PBEsol+DMFT gives RbCoO6Br in P312 a largest lasting moment of a d shell in the paramagnet of 0.936 μB and a largest instantaneous moment of a d shell of 1.541 μB. PBEsol+DMFT gives Fe4GaV3 in Pmmm a largest lasting moment of a d shell in the paramagnet of 0.812 μB, a largest instantaneous moment of a d shell of 1.845 μB and a mass enhancement of the quasiparticles of 1.718. PBEsol+DMFT gives RuAgCo2Al4 in I4/mmm a largest lasting moment of a d shell in the paramagnet of 0.169 μB, a largest instantaneous moment of a d shell of 1.385 μB and a mass enhancement of the quasiparticles of 1.275. PBEsol+DMFT gives Mo2Se6V in C2/m a largest lasting moment of a d shell in the paramagnet of 0.633 μB, a largest instantaneous moment of a d shell of 1.877 μB and a mass enhancement of the quasiparticles of 1.481. PBEsol+DMFT gives Cu3MoS4 in P-43m a largest lasting moment of a d shell in the paramagnet of 0.669 μB, a largest instantaneous moment of a d shell of 1.808 μB and a mass enhancement of the quasiparticles of 1.409. PBEsol+DMFT predicts that Ni5Pt4 in I4/mmm has a largest lasting moment of a d shell in the paramagnet of 0.352 μB, a largest instantaneous moment of a d shell of 1.061 μB and a mass enhancement of the quasiparticles of 1.746. PBEsol+DMFT gives SrCoAl2 in P21/m a largest lasting moment of a d shell in the paramagnet of 0.156 μB, a largest instantaneous moment of a d shell of 1.340 μB and a mass enhancement of the quasiparticles of 1.226. PBEsol+DMFT predicts that V2IrNi2Si4 in P3m1 (-1% uniaxial strain along [0001]) has a largest lasting moment of a d shell in the paramagnet of 0.771 μB, a largest instantaneous moment of a d shell of 2.083 μB and a mass enhancement of the quasiparticles of 1.607. PBEsol+DMFT predicts that ordered Hf0.5Ti0.5ZrO in P1 (at p = 4.5 GPa) has a largest lasting moment of a d shell in the paramagnet of 0.082 μB, a largest instantaneous moment of a d shell of 1.508 μB and a mass enhancement of the quasiparticles of 1.071. PBEsol+DMFT predicts that AgNi2Pb in Fm-3m has a largest lasting moment of a d shell in the paramagnet of 0.077 μB, a largest instantaneous moment of a d shell of 0.941 μB and a mass enhancement of the quasiparticles of 1.435. PBEsol+DMFT predicts that Nb4O5 in P42/nmc (-2.4% biaxial strain in the (110) plane, other dimensions held) has a largest lasting moment of a d shell in the paramagnet of 0.074 μB, a largest instantaneous moment of a d shell of 1.573 μB and a mass enhancement of the quasiparticles of 1.126. PBEsol+DMFT gives BaFeP2Pt in F222 (-3% [110] uniaxial strain) a largest lasting moment of a d shell in the paramagnet of 0.561 μB, a largest instantaneous moment of a d shell of 1.813 μB and a mass enhancement of the quasiparticles of 1.343. PBEsol+DMFT gives ordered NbReS2.5Te1.5 in P3m1 a largest lasting moment of a d shell in the paramagnet of 0.240 μB, a largest instantaneous moment of a d shell of 1.695 μB and a mass enhancement of the quasiparticles of 1.059. PBEsol+DMFT predicts that CuO8P2Zn2 in P-1 (-3.6% (100) biaxial strain) has a largest lasting moment of a d shell in the paramagnet of 0.877 μB and a largest instantaneous moment of a d shell of 0.944 μB. PBEsol+DMFT gives O3TiV in Pm-3m (remark: not the ground state) a largest lasting moment of a d shell in the paramagnet of 1.938 μB and a largest instantaneous moment of a d shell of 2.042 μB. PBEsol+DMFT gives Al3Fe2RhZr3 in P-62m a largest lasting moment of a d shell in the paramagnet of 0.380 μB, a largest instantaneous moment of a d shell of 1.815 μB and a mass enhancement of the quasiparticles of 1.257.